Within r2SCAN+rVV10//rev-vdW-DF2, AlI₂* + NiCl₂* → AlClI₂* + NiCl* on Ni₂Al₃(101̄1) (Al termination) (remark: this method puts whole depositions too far uphill) is found to have a reaction energy for separately adsorbed reactants and products of -0.32 eV.
The reaction F(g) → F(surface) on Pd(111) slab, initially bare, with F surface coverage of 3.8 atoms per square nanometre (0.79 nm² cell) was studied in r2SCAN+rVV10 (remark: this method missed its lab check; its electronic state is in doubt; r2SCAN+rVV10's magnetism here may be an artefact), where its avg. reaction energy, zero to current coverage equals -3.39 eV.
VSi2 (P6222) (C40 structure, in shear on (11-21) along [-12-1-3], other stresses relaxed) was studied in r2SCAN (remark: not checked against measurements), where its critical engineering shear strain at the stress peak equals 21 %.
the gas-phase reaction Cr(CO)5(PH3) → Cr(CO)4(PH3) + CO was studied in a collision-limit estimate on ωB97M-V//PBE0-D3(BJ) (remark: not checked against measurements), where its log₁₀ of the upper-bound high-pressure-limit rate coefficient in s⁻¹ at 200 °C equals 0.5, its log₁₀ of the upper-bound high-pressure-limit rate coefficient in s⁻¹ at 300 °C equals 3.6 and its log₁₀ of the upper-bound high-pressure-limit rate coefficient in s⁻¹ at 400 °C equals 5.8.